Computed values

formula, case, functional, remark, lowest principal static k-value, intermediate principal component of the diagonalized static dielectric tensor, maximum static dielectric eigenvalue ε_max
perovskite BaTiO3, "(001) film at 0% biaxial strain, space group R3m, pseudocubic axes a ≤ b, single domain at 0 K and fixed strain", PBEsol, "the same calculation in r2SCAN+rVV10 missed its lab check; the cell is polar, so this may be a frozen ferroelectric's response", 34.3, 66.4, 68.9